| Crystal | Space group | Case | Method | Remark | Defect–defect interaction energy (negative if attractive) [eV] |
|---|---|---|---|---|---|
| AgAu9Cu8 | No. 12 | middle impurity pair | EAM (force field) | - | -0.039 |
| Ta6SbAs8P3 | Cm | far pair | r2SCAN+SOC | doubtful: it includes the strain energy of another functional's geometry | -0.041 |